First-principles data

DD-RSH-CAM run on C4H4O2 [P21], +1% biaxial strain in the (001) plane finished: calculated VBM–CBM gap = 7.5 eV